DFT results

- V7Rh in Im-3m, #229: r²SCAN+DMFT at 600 K with a fixed double counting, paramagnetic, with an assumed rate for phonons (remark: with mostly assumed scattering) DMFT resistivity at 600 K 25 μΩ cm, Seebeck coefficient S at T = 600 K from dynamical mean-field theory -11.5 μV K⁻¹
- NiOsO4 in Cmmm, #65: r²SCAN mass density 8.51 g cm⁻³, energy above the lowest-energy combination of other phases -36 meV atom⁻¹, energy of cohesion 5.19 eV/atom, density of states at the Fermi level 0.29 per eV per atom
- TaNb12In3 in Fm-3, #202: r²SCAN incompressibility 164 GPa
- Fe13O15 in P-1, #2: r²SCAN+U phonon mean free path at 50% cumulative lattice thermal conductivity at room temperature (BTE, r2SCAN+U) 26.5 nm, four-phonon scattering fraction for heat-carrying modes at room temperature from the Boltzmann transport equation with r2SCAN+U 5.0 %
- γ-dicalcium germanate: r²SCAN0 net magnetic moment μ 0.0 Bohr magnetons per atom
- LuAsO4 in I41/amd: AMSET without the carriers' screening of phonons (r²SCAN's bands fitted to HSE06's, with spin-orbit coupling) relative contribution of polar optical phonons to electron scattering in the pure crystal at 900 K 99 %, best-to-worst-axis S²σ ratio at 900 K from AMSET, at the electron concentration that maximizes the best-axis S²σ 1.3, n-type PF_max at 900 K (AMSET, best axis) 2.4 μW/(cm K²), electron conductivity σn at 900 K (10¹⁹ electrons/cm³, AMSET) 11 S/cm, electron mobility at n = 10¹⁹ cm⁻³ and 900 K (AMSET) 7 cm² V⁻¹ s⁻¹
- Hf2InN in P63/mmc: Boltzmann equation in r²SCAN off-diagonal share of the lattice thermal conductivity at room temperature from r2SCAN Boltzmann transport 0.48 %, mean phonon Γ/ω at room temperature (r2SCAN BTE) 0.75 %
- MgSO3 in Pnma: r²SCAN modulus of rigidity 60 GPa, elastic modulus 148 GPa